When RbAg$_2$Cl$_3$ (#71) is calculated with GGA-PBEsol, the volume is 25.8 Å³/atom.
We ran WC on a (0001)-oriented slab of Au$_8$AgZn$_6$ (about 11 Å thick (on the ordered crystal's own axes)) (remark: doubtful: the k-mesh, or the interpolation on it, may be too coarse) and found that its work function is 4.43 eV.
We ran mBJ on the point defect $\mathrm{Cr_{Nb}}$ in tetragonal KNbO$_3$ (16.7% Cr) and found that its net spin moment of the cell is 1 μB and its largest spin moment on one atom is 0.788 μB.
When Cs2MgSnS4 (I-42m) is calculated with GGA-PBEsol, the volume is 28.9 Å³/atom.
We ran r2SCAN meta-GGA on a (100)-oriented surface of LaOsGe$_3$ (#107) (4.4 Å film) and found that its work function is 4.14 eV.
When Ga$_2$Mg$_3$Bi$_3$ (#69) is calculated with PET-MAD-S 1.6 (machine-learned potential), the elastic Debye temperature is 160.3 K.
When Ag$_2$Cu$_4$BiAsSe$_8$ (#38) is calculated with GGA-PBEsol, the volume is 23.3 Å³/atom.
We ran optPBE-vdW on a two-dimensional crystal of HfTiSe$_4$ (#12) (2 layers) and found that its work function is 5.55 eV.
We ran GGA-PBEsol on the point defect $\mathrm{Pd_{Be}}$ in orthorhombic BeSiN$_2$ (1 in 8) and found that its calculated widest gap near the Fermi level is 3.139 eV and its calculated gap between filled and empty levels is 0.024 eV.
When a two-dimensional crystal of Sn$_3$Se$_4$ is calculated with r2SCAN meta-GGA, the density of states within about 0.4 eV of the Fermi level is 0.421 states/eV per atom.
We ran HSE06 hybrid DFT on a (10$\bar{1}$0)-oriented surface of AgF (#194) (5.3 Å film) (remark: doubtful: the cell's symmetry or starting geometry may have kept it from a lower structure) and found that its ionization potential is 6.70 eV.
When the neutral point defect $\mathrm{Mn_{Sn}}$ in ZnMn$_2$SnO$_6$ (#146) (40-atom cell, from the pure elements) is calculated with HSE06 hybrid DFT (remark: doubtful: it includes the strain energy of another functional's geometry), the formation energy is -0.24 eV.